Calculations on the (112) surface of NdAgAs₂ in P4/nmm with RPBE yield a hydrogen adsorption energy calculated with the RPBE functional of -0.04 eV, a CH₃ adsorption energy using the revised PBE functional of Hammer, Hansen and Nørskov of 0.88 eV and a RPBE adsorption energy of H relative to that of CH₃ of -0.92 eV.